Computed values

transition-state theory on r²SCAN+rVV10 gives tetrakis(dimethylamido)hafnium adsorbed on a full inhibitor layer of imidazole (bound by imidazole + OH* → C3H3N2* + H2O; 3.3 per nm²) on amorphous HfO2 with 6.7 OH per 100 Å² of surface (supercell area 1.19 nm², p_gas = 10 Pa) (remark: not checked against measurements; one patch of a glass that a learned potential made; with estimated vibrations) a log10 θ_mol,eq (fractional, non-reactive) at 250 °C of -4.3.